{"formula": "Hf0.5Zr0.5O2/SiO2 on a (001)-oriented silicon substrate", "case": "interstitial H (charge -1; 4.7 Å into the amorphous Hf0.5Zr0.5O2 from the SiO2/Hf0.5Zr0.5O2 interface nearest the channel's lower face; nearest its centre are H at 0.0 Å, Zr at 2.0 Å and Zr at 2.1 Å) in a stack", "xc": "PBEsol on HSE06 geometries", "remark": "atoms' shifts narrowly missed their lab check; one small model of the interface", "defect-induced initial-state O 1s binding-energy shift for one atom 2.4 Å from the defect center (highest value among 3 site types at that distance) [eV]": -0.08, "O 1s ΔBE due to the defect (initial state, single atom, r = 2.7 Å from the defect centre) [eV]": -0.07, "change in O 1s binding energy on introducing the defect (initial-state model, 2-atom average at 2.9 Å from the defect centre) [eV]": -0.07, "O 1s ΔBE due to the defect (initial state, single atom, r = 3.1 Å from the defect centre) [eV]": -0.10, "change in Zr 3d binding energy on introducing the defect (initial-state model, 2-atom average at 3.4 Å from the defect centre) [eV]": -0.07, "Hf 4f ΔBE due to the defect (initial state, single atom, r = 3.5 Å from the defect centre) [eV]": -0.16}
{"formula": "CH2CH* → C2H2* + H* on Si-terminated ZrSi2(021) (c < a < b)", "xc": "harmonic transition-state theory on RPBE//rev-vdW-DF2", "200 °C forward rate constant, log10(k/s⁻¹)": 3.5, "300 °C forward rate constant, log10(k/s⁻¹)": 5.1, "400 °C forward rate constant, log10(k/s⁻¹)": 6.2, "log10 of the backward rate constant in site⁻¹ s⁻¹ at 300 °C and unit coverages": 5.9}
{"formula": "amorphous InGaZnO_x (In/Ga/Zn molar ratio 1/1/4)", "case": "O atom (bonded to 4 Zn; 3.58 Å from the defect) at an O vacancy (charge +2; the missing O was bonded to 1 In and 2 Zn; nearest metals Zn at 1.9 Å, Zn at 2.2 Å, Zn at 2.6 Å, In at 3.0 Å and In at 3.4 Å)", "xc": "DFT (r2SCAN)", "remark": "such values missed their lab check; a learned potential made the glass", "¹⁷O NMR quadrupolar coupling parameter C_Q [MHz]": -1.46, "asymmetry parameter of the nuclear quadrupole interaction": 0.50}
{"formula": "Si (Fd-3m) with In on 0.781% of the Si sites (3.9×10²⁰ cm⁻³)", "case": "periodic array of neutral dopants, at the undoped r2SCAN lattice, no spin-orbit coupling", "xc": "HSE06 on r2SCAN geometries", "remark": "this method missed its lab check", "computed host band gap change from the same number of free holes alone (jellium countercharge, no dopant atoms) [eV]": -0.006, "hole effective mass from the plasma frequency (undoped host in jellium, same p) [m₀]": 0.348, "unscreened plasma energy of the undoped host at the same hole concentration with a jellium background [eV]": 1.24}